Calculated properties

At the HSE06 ΔSCF on r2SCAN+rVV10 geometries level, a surface O atom (bonded to 2 La, and to Al of the adsorbate; accepting an H bond from O; 0.4 Å below the adsorbate-free surface's top heavy atom) beside the adsorbed product of the step O-H* + O-AlMe2* → (O)2AlMe* + CH4 (earlier: AlMe3 monomer binds at O-H and loses Me as CH4) on hydroxylated (0001) slab of hexagonal La$_2$O$_3$ (OH coverage: 10.0 nm⁻²) (surface concentration Γ = 0.83 nm⁻²) (remark: its lab check passed, but had no case like this; one of several forms of this termination; the surface is metastable, as it has a lower form; the product may have lower forms; a little less sure, as it converged slowly) shows a BE(O 1s) relative to E$_{vac}$ of the surface prior to adsorption (single-line experimental calibration) of 532.51 eV.

According to PBEsol ΔSCF on r2SCAN+rVV10 geometries, an O atom (bonded to 2 H, and to Hf of the surface; donating an H bond to O) of intact adsorbed H2O on fluorinated monoclinic HfO$_2$(001) surface with 7.6 bridging F atoms per nm² (surface concentration Γ = 0.95 nm⁻²) (remark: its lab check passed, but had no case like this; one of several forms of this termination; the surface is metastable, as it has a lower form) has a BE(O 1s) relative to E$_{vac}$ of the surface prior to adsorption (single-line experimental calibration) of 539.93 eV and a binding energy offset of the oxygen 1s photoemission peak from the substrate's own peak of 3.41 eV.

According to PBEsol ΔSCF on r2SCAN+rVV10 geometries, an O atom (in a molecule with no bond to the surface; bonded to C; accepting 2 H bonds from O) of intact adsorbed acetic acid on hydroxylated α-quartz SiO$_2$(0001) (9.7 geminal OH/nm²) (surface concentration Γ = 0.70 nm⁻²) (remark: its lab check passed, but had no case like this) has a BE(O 1s) relative to E$_{vac}$ of the surface prior to adsorption (single-line experimental calibration) of 538.65 eV and a binding energy offset of the oxygen 1s photoemission peak from the substrate's own peak of 0.67 eV.

According to PBEsol ΔSCF on r2SCAN+rVV10 geometries, a surface O atom (bonded to 2 Al, and to In of the adsorbate; 2.2 Å below the adsorbate-free surface's top heavy atom) beside the adsorbed product of the step O-H* + InMe3 → O-InMe2* + CH4 on Al$_2$O$_3$ (amorphous, 7.2 surface OH per nm²) (surface concentration Γ = 0.90 nm⁻²) (remark: its lab check passed, but had no case like this; one small patch, and a learned potential made the glass; the surface is metastable, as it has a lower form; the product may have lower forms) has a BE(O 1s) relative to E$_{vac}$ of the surface prior to adsorption (single-line experimental calibration) of 536.09 eV and a binding energy offset of the oxygen 1s photoemission peak from the substrate's own peak of 0.05 eV.